First-principles data

With r2SCAN+rVV10, we obtain for a neutral Rh-site vacancy in LaScRhSi2 [I-4m2] (25-atom cell) a density of states within about 0.4 eV of the Fermi level of 0.410 states/eV per atom. Calculations on InSbSe2(11-20) surface [R-3m] (14.6 Å film) with HSEsol yield a work function of 4.18 eV. With r2SCAN+SOC, we obtain for a Cu-for-Zn substitution (3-fold site) in Y2Zn5Si [P21/m] (1 in 20) a density of states within about 0.4 eV of the Fermi level of 0.351 states/eV per atom. With HSE, we obtain for neutral antisite As on the Ga sublattice (site 1 of 3) in ordered In0.5Ga0.5As0.5Sb0.5 [Pmm2] (24-atom cell) a theoretical gap between filled and empty levels of 0.000 eV. Calculations on neutral antisite Se on the Sn sublattice in Ag2CuSnSe4 [I-42m] (32-atom cell) with r²SCAN yield a density of states within about 0.4 eV of the Fermi level of 0.499 states/eV per atom. Calculations on ordered Hf0.5Ti2.5N2 [P-1] with GGA-PBEsol yield a density of states within about 0.4 eV of the Fermi level of 0.538 states/eV per atom. Calculations on ordered AgCl0.5Br0.5(110) surface [I-42d] (6.4 Å film) with HSEsol yield an electron affinity of 4.15 eV. With GGA-PBEsol, we obtain for the neutral Li self-interstitial in Li2PbF6 (lithium hexafluoroplumbate) [R3] (36-atom cell) a net spin moment of the cell of 1 μB and a largest spin moment on one atom of 0.199 μB. Calculations on AcCuF6 [R-3m] with GGA-PBEsol (remark: doubtful) yield a hole mass (harmonic mean over directions) of 1.527 m_e. Calculations on Ba3Be3As2PH3 [R3] with GGA-PBEsol yield a volume of 17.6 Å³/atom. With MS-B86bl, we obtain for a neutral P-site vacancy in HfV2P [Cmcm] (24-atom cell, from the pure elements) (remark: doubtful: it includes the strain energy of another functional's geometry) a formation energy of 5.36 eV. With HSE12, we obtain for the (100) surface of TiRh5Zn2 [I4/mmm] (3.9 Å film) a density of states within about 0.2 eV of the Fermi level of 0.445 states/eV per atom. With r2SCAN+D3(BJ), we obtain for RbVOI4 [C2/m] a lattice constant a of 15.11 Å, a lattice constant b of 3.596 Å, a lattice constant c of 8.803 Å, a density of 4.800 g/cm³, a mean distance to the nearest neighbour of 2.628 Å and a mean distance from V to its 2 nearest neighbours of 1.798 Å. With HSE, we obtain for the (100) surface of BaCaCdSb2 [Cmc21] (4.7 Å film) an electron affinity of 2.88 eV. Calculations on PtNi5(110) surface [P4/mmm] (7.3 Å film) with r²SCAN yield a theoretical band gap of 0.00 eV. With HSE06+D3(BJ), we obtain for a neutral S vacancy (site 4 of 10) in Hf3ZrTaS10 [P3m1] (45-atom cell, from the pure elements) (remark: doubtful: it includes the strain energy of another functional's geometry) a formation energy of 2.89 eV. With MACE-MPA-0 (machine-learned potential), we obtain for LaScTa2O8 [P2] a shear modulus (Hill average) of 42.46 GPa, a Young's modulus (Hill average) of 115.4 GPa, a highest zone-centre vibration of the computed cell of 783.7 cm⁻¹, an energy of mixing from LaTaO4 and ScTaO4 in the P2/c structure of 45.2 meV/atom, a Poisson's ratio (Hill average) of 0.359 and a longitudinal speed of sound in a polycrystal of 5.224 km/s. Calculations on Zn2GaPN4(100) surface [I-4] (8.9 Å film) with GGA-PBEsol yield a theoretical band gap of 0.71 eV. Calculations on Sb4SiSe2S6 [R3m] with r²SCAN yield an onset of strong absorption (10 per μm) of 1.949 eV, a reflectance at 589 nm of 35.98 %, a refractive index at 589 nm of 3.916, an extinction coefficient at 589 nm of 0.549, a refractive index at 193 nm of 1.212 and an extinction coefficient at 193 nm of 1.857. With r²SCAN, we obtain for UWB4 [Cmmm] (remark: doubtful) a volume of 10.6 Å³/atom. With SevenNet-l3i5 (machine-learned potential), we obtain for a neutral Al-site vacancy (site 3 of 5) in ordered In0.125Al0.875N [Cm] (32-atom cell, from the pure elements) a formation energy of 8.95 eV. Calculations on a neutral P-site vacancy (site 5 of 5) in In4Ga2P5As [Pm] (24-atom cell) with PBEsol+D3(BJ) yield a theoretical widest gap near the Fermi level of 0.203 eV and a theoretical gap between filled and empty levels of 0.000 eV. Calculations on the neutral Fe self-interstitial in Sr2Fe2OSe2F2 [I4/mmm] (36-atom cell) with r²SCAN yield a density of states within about 0.4 eV of the Fermi level of 0.192 states/eV per atom, a spin polarisation near the Fermi level of -97.60 %, a net spin moment of the cell of 34 μB and a largest spin moment on one atom of 3.381 μB. Calculations on a Zr-for-La substitution in LaRuAsO [P4/nmm] (12.5% Zr) with HSE yield a density of states within about 0.4 eV of the Fermi level of 0.159 states/eV per atom.